Simulation summary

When NaPbSb (P4/nmm) is calculated with r2SCAN+rVV10, the electronic density of states near the Fermi level (within about 0.2 eV) is 0.154 states/eV per atom.
When 1T-TaS2 (P-3m1) (+1.2% uniaxial strain along [11-20]) is calculated with HSE06+D3(BJ), the electronic density of states near the Fermi level (within about 0.2 eV) is 0.410 states/eV per atom, the mean Fermi velocity ⟨vF⟩ is 6.357 10⁵ m/s, the E_strained − E_unstrained is 1.469 meV per atom and the longitudinal stress in uniaxial tension (+) or compression (−) is 2.306 GPa.
We ran DFT (r2SCAN) on CSc6Sn2 (Fm-3m) (lattice fixed to that of Sc6Sn2O) and found that its electronic density of states near the Fermi level (within about 0.2 eV) is 1.015 states/eV per atom.
We ran DFT (r2SCAN) on CoP2Y (I-4m2) and found that its electronic density of states near the Fermi level (within about 0.2 eV) is 0.678 states/eV per atom and its mean Fermi velocity ⟨vF⟩ is 3.465 10⁵ m/s.
When BaCd5 (P6/mmm) is calculated with DFT-PBEsol (remark: doubtful), the electronic density of states near the Fermi level (within about 0.2 eV) is 0.426 states/eV per atom.
We ran DFT (r2SCAN) on AgCaGaY (F-43m) and found that its electronic density of states near the Fermi level (within about 0.2 eV) is 0.499 states/eV per atom, its mean Fermi velocity ⟨vF⟩ is 5.713 10⁵ m/s, its ħω_p (directional average) is 4.576 eV and its bulk resistivity × MFP, directional mean is 14.04 10⁻¹⁶ Ω m².
We ran DFT (LDA) on BaMg6Al2 (P4/mmm) (remark: doubtful) and found that its electronic density of states near the Fermi level (within about 0.2 eV) is 0.494 states/eV per atom.
We ran r2SCAN+rVV10 on AuNiSn2 (P-3m1) and found that its electronic density of states near the Fermi level (within about 0.2 eV) is 0.417 states/eV per atom, its mean Fermi velocity ⟨vF⟩ is 7.855 10⁵ m/s, its ħω_p (directional average) is 6.523 eV, its unscreened plasma energy in the basal plane is 7.137 eV, its c-axis Drude plasma frequency is 5.077 eV and its bulk resistivity × MFP, directional mean is 10.35 10⁻¹⁶ Ω m².